HSE06-D3(BJ)//r2SCAN+rVV10 predicts that the reaction Si3H8(g) → SiH(SiH3)2* + H* (dissociative adsorption) at two bonded surface atoms (bare Ge and bare Ge) on H-terminated Ge(110) except at the reaction site (1.36 nm² supercell) (remark: r2SCAN+rVV10 missed its lab check on barriers) has an Ea from the adsorbed state of 0.75 eV, a transition state energy with respect to the isolated reactants of -0.02 eV, an energy barrier of the reverse step of 2.05 eV and an overall reaction barrier, maximum energy rise from any state to a subsequent state of 0.75 eV.